Within RPBE//rev-vdW-DF2, the reaction Cu(Cp)* → Cu* + (Cp)* on Cu(111) (remark: this method puts whole depositions too far uphill) is found to have a surface reaction energy ΔE, each adsorbate in its own cell of 0.76 eV.

Within LDA on r2SCAN+rVV10 geometries, a freestanding (001)-oriented antipolar Pbca HfO2 thin film with a thickness of 6 cation layers (indexed on a 10.0 × 5.2 × 5.0 Å cell, bare, doped with 2 N for O and 1 O vacancy per 52 Å² cell, dopants in the outermost cation layer) (remark: the same calculation in r2SCAN+rVV10 missed its lab check; includes a rearrangement of a face with the dopants in the middle) is found to have a segregation energy relative to the middle of the film (negative if favorable) of -1.115 eV per N.

Within rev-vdW-DF2, an ordered monolayer of the phosphonic acid C7H9O3P (R-PO(OH)2 → RPO3H* + ½ H2, R = benzyl) on unmodified gold (111) (3.92 molecules per nm², 2 per cell) (remark: this kind of calculation missed its lab check; such tilts were far too large; without the herringbone reconstruction) is found to have an average tail tilt angle from the surface normal of 49 °.

Within optB88-vdW//rev-vdW-DF2, SiFI3(ads) → SiI3(ads) + F(ads) on C54-TiSi2(131) (Si/Ti termination, a < b < c) (remark: not checked against measurements; an adsorbate has partly split; close to its periodic image, so may depend on the cell's size) is found to have a surface reaction energy ΔE, each adsorbate in its own cell of -1.06 eV.

Within LAK on r2SCAN geometries, an O atom (bonded to 3 In; 2.91 Å from the defect) at an O vacancy with one H 3.1 Å away (charge -1; as H on metal; the missing O was bonded to 3 In; the metals nearest to the vacant site are In at 1.5 Å, In at 2.1 Å, In at 2.4 Å, Zn at 2.4 Å and In at 3.6 Å) in amorphous In-Zn oxide (In:Zn = 2:1) (remark: such values missed their lab check; a learned potential made the glass; it may ionize in a larger cell; metals trap two of the electrons, and in HSE06 such forms are almost never as stable as charge +1; includes a lasting rearrangement of the glass) is found to have a ¹⁷O quadrupole coupling constant (C_Q) of 4.99 MHz.

A Ga atom (neighbours O at 1.82, 1.83 and 1.87 Å; H at 1.64 Å; nearest metal Ga at 3.11 Å; 1.64 Å from the defect) at an O vacancy holding two H (charge 0; as two H on metals; the missing O was bonded to 3 In and 1 Ga; nearest metals Ga at 1.9 Å, In at 2.3 Å, In at 2.4 Å, In at 2.8 Å and Zn at 3.3 Å) in amorphous InGaZnO4 of low density (5.53 g/cm³) was studied in r²SCAN (remark: such values missed their lab check; a learned potential made the glass; includes a lasting rearrangement of the glass), where its ⁷¹Ga NMR quadrupolar coupling parameter C_Q equals -13.1 MHz and its η (EFG) equals 0.16.

A vacancy of Zn in ZnTe in F-43m (net spin 0 μB at charge 0 and 1 μB at charge -1) was studied in r²SCAN (remark: the spin is unsure; one vibration describes it poorly; one charge would lose its carrier to a band; such barriers missed their lab check, and real ones can be far lower), where its classical e⁻ capture barrier (CCD curve crossing, q_initial = 0) equals 0.07 eV.

Within r2SCAN+rVV10//rev-vdW-DF2, the reaction NiCp2* → Ni(Cp)* + (Cp)* on Ni/Si-terminated NiSi(111) precovered with 2.6 N(CH3)2 per nm² (1.54 nm² cell) (remark: the same calculation in rev-vdW-DF2 missed its lab check on clean surfaces' barriers; only an estimate, as no saddle converged) is found to have a forward activation barrier from the adsorbed reactant of 1.16 eV.

The Te_As-V_In associate in CuAu-I ordered In0.5Ga0.5As in P-4m2, #115 (an ordered alloy, in its lowest form at each charge) was studied in r²SCAN (remark: one charge would lose its carrier to a band; not checked against measurements), where its charge-state transition level (-/2-) referenced to the VBM equals 0.32 eV, its d(ET − EV)/dp, -1/-2 level equals 2 meV/GPa and its d[EC − ε(-1/-2)]/dP equals 94 meV/GPa.

Within GGA-PBEsol, diffusion of the interstitial O along the coincidence interface of tetragonal WSi2(110) with Ta-terminated WC-type TaN(0001) (matched at 4:9 surface cells, rotated by 0.2°, TaN strained by 3.1% and 2.3%) (remark: the same calculation in r2SCAN missed its lab check; an idealized interface) is found to have a ΔE_seg (reference: same defect in bulk WSi2, negative = segregation favored) of -4.07 eV.

Interstitial Cl in ScAl7N8 in Cm (an ordered alloy) was studied in r²SCAN (remark: the guest may have taken a host atom's site; this charge state isn't settled), where its Bader charge of the Cl atom in charge state +4 equals -0.93 e.

the gas-phase abstraction Rh(MeCp)(chd) + Cl → Rh(cyclo[CH2CHCHCHCHCH])(MeCp) + HCl (chd: 1,3-cyclohexadiene) was studied in PBE0-D3(BJ)//ωB97X-D3(BJ) (remark: the same calculation in ωB97M-V missed its lab check on transition metals' reaction enthalpies), where its enthalpy change of the reaction at 298 K equals -87.3 kJ/mol.

An ordered monolayer of the sulfonic acid C6H6O3S (R-SO3H → RSO3* + H*, R = phenyl, H* on a surface anion) on bare tetragonal SrTiO3(001), TiO2-ended (2.2 molecules per nm², 2 per cell) was studied in rev-vdW-DF2, where its average number of bonds to the surface equals 2 per molecule and its mean bond length between adsorbate O and surface Ti equals 2.08 angstrom.

Within HSE06 on r2SCAN geometries, an O atom (bonded to 3 In at 2.04 to 2.20 Å) in In2O3 (amorphous) (defect-free, quenched sample 6) (remark: such values missed their lab check; a learned potential made the glass) is found to have a ¹⁷O quadrupole coupling constant (C_Q) of 4.78 MHz.

Within DD-RSH-CAM, the Li_La defect in rhombohedral LaAlO3 in R-3c, #167 (remark: a charge may not be stable) is found to have a zero-phonon line energy E_ZPL for capture of an electron by the defect with charge -1 of 4.83 eV, a Franck-Condon shift dFC for capture of an electron by a center of charge -1 of 1.30 eV, an avg. phonon energy (e⁻ capture at q = -1) of 66 meV, a configuration-coordinate crossing-point barrier for electron capture by the -1 charge state of 2.39 eV, a luminescence band maximum for radiative capture of an electron by the defect with charge -1 of 3.53 eV and a luminescence band width at 300 K for capture of an electron by the defect with charge -1 of 0.75 eV.

Within r2SCAN-D4/SMD//B3LYP-D4, the aqueous cleavage of the Si-O bond of Si(CH3)(OH)2-OSi(OH)3 (a cluster model of a low-k organosilicate) by HF2⁻ (3 further explicit waters, etchant at 1 mol/L, associative path) (remark: this method missed its lab check) is found to have a G(first intermediate, adduct) − G(separated reactants) at 25 °C of 35.5 kJ/mol.